DFT results

HSEsol gives a two-dimensional crystal of ordered InSe0.5S0.5 (under -1.2% of biaxial strain in its plane) (remark: doubtful) an ionization potential of 6.88 eV.
PBE0@PBE gives ordered Mg0.5Zn0.5Se(11-20) (P3m1) (4.1 Å film) a theoretical smallest direct gap of 4.552 eV.
PET-OMat-S (machine-learned potential) gives HfTi2NbN4 (C2/m) a bulk modulus of 263 GPa.
DFT (PBE) predicts that V_N^× in NbTaCN (P3m1) (36-atom cell) has a density of states within about 0.4 eV of the Fermi level of 0.474 states/eV per atom.
DFT (PBE) predicts that AlGaInBN4 (Pm) has a mean distance from Al to its 4 nearest neighbours of 1.927 Å and a mean distance from B to its 4 nearest neighbours of 1.689 Å.
PET-MAD-S 1.6 (machine-learned potential) predicts that SrFI (P4/nmm) (remark: doubtful: it relaxed to a cell whose proportions differ from the given one's by over 8%) has a volume of 27.2 Å³ per atom.
DFT (PBEsol) predicts that Zr2HfN3 (I4/mmm) has a lattice constant a of 3.206 Å and a lattice constant c of 13.60 Å.
DFT (PBEsol) predicts that NaSbSeTe (R3m) has a bulk modulus of 35 GPa.
PBE+D3(BJ) predicts that Hg_In in ordered In0.5Ga0.5Se (P-6m2) (1 in 8) (remark: doubtful: the moment doesn't fit the electron count, so bands are partly filled on this k-mesh) has a net spin moment of the cell of 0.531 μB and a largest spin moment on one atom of 0.018 μB.
PET-OMat-S (machine-learned potential) gives Co4Rh (I4/m) a shear modulus (Hill average) of 83.01 GPa, a Young's modulus (Hill average) of 208.7 GPa, an elastic constant C11 of 233.5 GPa, an elastic constant C12 of 83.46 GPa, an elastic constant C13 of 113.9 GPa and an elastic constant C33 of 200.4 GPa.
PW91 gives Ni2Co2W3Mn (Fmm2) (remark: doubtful: it includes the strain energy of another functional's geometry) an energy of mixing from Mn2CoNi and W2CoNi in the Pmmm structure of -14.59 meV/atom.
MACE-MPA-0 (machine-learned potential) predicts that As substituting for Si in MnCoAlSi (F-43m) (1 in 8) has a substitution energy of 1.37 eV.